DFT results

At the HISS level, DB_N (Si–N–Si site) in the vicinity of the SiO2-on-Si3N4 interface (0.4 Å into the amorphous Si3N4 from interface 1) (remark: one site in one model; the same calculation in HSE06 missed its lab check) shows a (0/-1) charge transition level above the VBM of amorphous Si3N4 of 1.33 eV.